Calculated properties

rSCAN predicts that a (11-20) slab of sodium bismuth fluoride (NaBiF4) (space group R-3m, No. 166) (d_slab = 8.0 Å) has an electron affinity of 1.91 eV.
PBEsol predicts that a (10-10) slab of wurtzite aluminum phosphide (d_slab = 6.7 Å) has an electron affinity of 4.03 eV.
r2SCAN+D3(BJ) predicts that a sheet of Sb4SeTe5 (space group P2/m) (3 layers) has a calculated smallest direct gap of 0.440 eV.
GFN1-xTB (tight binding) predicts that Ge15P (space group Fmm2, No. 42) (pair arrangement: intermediate) has a density of states within about 0.4 eV of the Fermi level of 0.081 states/eV per atom and an interaction energy of the pair (negative for attraction) of -0.380 eV.